Computed values

With vdW-DF2, we obtain for W(110) with adsorbed SiH2 and no other surface species or termination layer (molecular adsorption, coverage 0.88 nm⁻²) (remark: at best metastable, as a reacted form is lower in r2SCAN+rVV10) a shortest bond from adsorbate Si to surface W of 2.51 Å.